Simulation summary

Ta2AsP (space group Imm2) by DFT-PBE => density of states within about 0.2 eV of the Fermi energy 0.140 states/eV per atom, G_VRH 106.5 GPa, Young's modulus (Voigt–Reuss–Hill average) 269.4 GPa